{"formula": "ordered Zr0.25Ti0.75O2", "sg": "Cm", "xc": "optB88-vdW", "remark": "doubtful: it includes the strain energy of another functional's geometry", "ΔE_mix vs. C2/m TiO2 and C2/m ZrO2 [meV atom⁻¹]": 15.48}
{"formula": "BaAg2SiS2Te2", "sg": "C2", "case": "(100) surface, 17.8 Å film", "xc": "HSE12s", "remark": "doubtful: it includes the strain energy of another functional's geometry", "surface formation energy [J/m^2]": 0.16}
{"formula": "double perovskite NiMnBi2O6", "sg": "P21/c", "case": "tin dopant on a bismuth site, substituted fraction x = 1/8", "xc": "DFT (PBEsol)", "substitution energy [eV]": 0.00}
{"formula": "Co2CaSiGe", "sg": "I4mm", "case": "neutral vacancy on the calcium sublattice, 25-atom supercell", "xc": "mBEEF", "density of states within about 0.4 eV of the Fermi energy [states/eV per atom]": 0.459}
{"formula": "Ag2Cu3 intermetallic", "sg": "P4/mmm", "xc": "MS1", "density of states within about 0.2 eV of the Fermi energy [states/eV per atom]": 0.304}
{"formula": "GaTa2C MAX phase", "case": "gold dopant on a gallium site, substituted fraction x = 1/8", "xc": "DFT (PBEsol)", "density of states within about 0.4 eV of the Fermi energy [states/eV per atom]": 0.361}
{"formula": "YAu3", "sg": "Pmmn", "case": "Zn substituting for Au (site 1 of 2), 1 in 24", "xc": "r2SCAN meta-GGA", "substitution energy [eV]": 0.35}
{"formula": "TaRh2Ni intermetallic", "sg": "P4/mmm", "case": "neutral vacancy on the rhodium sublattice, 32-atom supercell", "xc": "LDA (VWN)", "density of states within about 0.4 eV of the Fermi energy [states/eV per atom]": 0.651}
{"formula": "iridium cobalt germanide (IrCoGe2)", "sg": "Fm-3m", "xc": "PET-OMat-S (machine-learned potential)", "modulus of rigidity (Hill average) [GPa]": 19.75, "isotropic Young's modulus in the Voigt–Reuss–Hill (VRH) scheme [GPa]": 56.90, "stiffness matrix element C11 [GPa]": 192.1, "stiffness matrix element C12 [GPa]": 142.7, "stiffness matrix element C44 [GPa]": 17.00, "Poisson's ratio (Hill)": 0.440}
{"formula": "potassium tribromide (KBr3)", "sg": "R-3m", "case": "neutral vacancy on the bromine sublattice (4-fold site), 32-atom supercell", "xc": "DFT (PBEsol)", "total spin magnetic moment of the cell [μ_B]": 1, "largest atomic spin magnetic moment [μ_B]": 0.408}
{"formula": "NbWTi2C4", "sg": "R-3m", "case": "neutral W vacancy, 32-atom cell", "xc": "rev-vdW-DF2", "density of states within about 0.4 eV of the Fermi energy [states/eV per atom]": 0.298}
{"formula": "bismuth sulfide (Bi3S4)", "sg": "R-3m", "case": "iodine dopant on a sulfur site (3-fold site), substituted fraction x = 1/16", "xc": "r²SCAN+D3(BJ)", "substitution energy [eV]": 0.54}
{"formula": "ordered Cd0.5Hg0.5S0.25Te0.75", "sg": "Cm", "case": "(010) facet, slab thickness = 9.0 Å", "xc": "HSE06 hybrid DFT", "calculated smallest valence-to-conduction band gap at the same k-point [eV]": 1.698}
{"formula": "yttrium scandium gallium nitride (Y2Sc2GaN5)", "sg": "R-3m", "case": "lead dopant on a scandium site, substituted fraction x = 1/6", "xc": "r2SCAN meta-GGA", "substitution energy [eV]": 7.03}
{"formula": "Ti5AlSn2 intermetallic", "sg": "I4/mcm", "case": "(101) facet, slab thickness = 11.5 Å", "xc": "DFT-LDA", "work function Φ [eV]": 4.01}
{"formula": "Al3Ni2CoZrHf2", "sg": "Amm2", "xc": "SevenNet-0 (machine-learned potential)", "transverse sound velocity v_t of the polycrystalline aggregate [km/s]": 1.298, "elastic-constant Debye temperature T_D [K]": 175.7}